Calculated properties

W at the Σ = 9 (114)[1-10] symmetric tilt grain boundary in bcc Mo, substituting for Mo, 2.37 solute atoms per nm² by r²SCAN + Landauer transport (remark: this method missed its lab check on pure metals' clean boundaries; the solute hardly binds there; the solute's site lies off the boundary plane; may not be converged) → specific resistance added to the clean boundary's 0.017 fΩ m², specific resistance 0.907 fΩ m², mean electron reflection probability 52.7 %, Landauer conductance per area 0.5809 ×10¹⁵ S/m²
hydrogen interstitial at the Σ75 asymmetric grain boundary (3 -4 0)/(2 -11 10) in face-centered cubic copper, misorientation angle 52.2°, site ranked 18 of 151 from the most stable by a learned potential, 1.04 solute atoms per nm² by r²SCAN + Landauer transport (remark: this method missed its lab check on pure metals' clean boundaries; may depend on the cell's size) → specific resistance added to the clean boundary's 0.015 fΩ m², specific resistance 0.210 fΩ m², mean electron reflection probability 19.7 %, Landauer conductance per area 0.9376 ×10¹⁵ S/m²
Cu at the Σ5 [001] symmetric tilt grain boundary with (210) boundary plane in fcc Ir, substituting for Ir, 1.21 solute atoms per nm² by PBEsol + Landauer transport (remark: the same calculation in r2SCAN missed its lab check on pure metals' clean boundaries; may not be converged) → specific resistance added to the clean boundary's 0.112 fΩ m², specific resistance 0.560 fΩ m², mean electron reflection probability 53.6 %, Landauer conductance per area 0.9574 ×10¹⁵ S/m²
substitutional Ru on the Al site of the Σ9(221)[1-10] symmetric tilt grain boundary in CsCl-type RuAl, 1.25 solute atoms per nm² by LAK + Landauer transport (remark: the same calculation in r2SCAN missed its lab check on pure metals' clean boundaries; may not be converged) → specific resistance added to the clean boundary's 0.376 fΩ m², specific resistance 1.28 fΩ m², mean electron reflection probability 63.7 %, Landauer conductance per area 0.4989 ×10¹⁵ S/m²
Si at the Σ9 (221)[1-10] symmetric tilt grain boundary in fcc Rh, substituting for Rh, 1.15 solute atoms per nm² by PBEsol + Landauer transport (remark: the same calculation in r2SCAN missed its lab check on pure metals' clean boundaries; may not be converged) → specific resistance added to the clean boundary's 0.034 fΩ m², specific resistance 0.441 fΩ m², mean electron reflection probability 49.8 %, Landauer conductance per area 1.128 ×10¹⁵ S/m²
CsCl-type NiAl Σ3 (111)[1-10] symmetric tilt boundary with P replacing Al, 1.76 solute atoms per nm² by r²SCAN + Landauer transport (remark: this method missed its lab check on pure metals' clean boundaries; may not be converged) → specific resistance added to the clean boundary's 0.092 fΩ m², specific resistance 0.791 fΩ m², mean electron reflection probability 46.1 %, Landauer conductance per area 0.5826 ×10¹⁵ S/m²
MnP-type NiSi (110) twin boundary with Cu in place of Si, 1.47 solute atoms per nm² by r²SCAN + Landauer transport (remark: this method missed its lab check on pure metals' clean boundaries; may not be converged) → specific resistance added to the clean boundary's 0.080 fΩ m², specific resistance 1.25 fΩ m², mean electron reflection probability 43.0 %, Landauer conductance per area 0.3449 ×10¹⁵ S/m²
W at the (21-31) twin boundary in hcp Ru, substituting for Ru, 1.07 solute atoms per nm² by LAK + Landauer transport (remark: the same calculation in r2SCAN missed its lab check on pure metals' clean boundaries; may not be converged) → specific resistance added to the clean boundary's 0.026 fΩ m², specific resistance 0.805 fΩ m², mean electron reflection probability 55.0 %, Landauer conductance per area 0.6838 ×10¹⁵ S/m²